Simulation summary

| formula | symmetry | method | elastic stiffness constant C45 [GPa] | elastic stiffness constant C46 [GPa] | elastic stiffness constant C56 [GPa] |
|---|---|---|---|---|---|
| Ca3Mn5O24Sr5Ti3 | P1 | r²SCAN+U | -0.6 | -3.8 | -0.7 |